First-principles data

V2Co9Ga intermetallic in #123 / r²SCAN / μ_0M_s: 0.71 T / P(EF): -80 %
AmFeKO6Sr in #216 / r2SCAN+U / μ_0M_s: 0.70 T
Fe2Co in P-3m1 / r²SCAN / μ_0M_s: 2.48 T / P(EF): -26 %; vs measured: Fe2Co (phase not stated): saturation magnetisation 2.43 T (298 K, saturation induction, approximate composition)
Fe6Ni5Pt in Cmmm / r²SCAN / μ_0M_s: 1.76 T / P(EF): -49 %
MgCo4As2 in P42/mnm / r²SCAN / μ_0M_s: 0.62 T / P(EF): -10 %
YSc2Au intermetallic in #63 / r²SCAN / μ_0M_s: 0.18 T / P(EF): 30 %
lead plutonium oxide PbPuO4 in #57 / r²SCAN / μ_0M_s: 0.26 T
Ag3CrSe4 in P-43m / r2SCAN+rVV10 / μ_0M_s: 0.062 T / P(EF): 47 %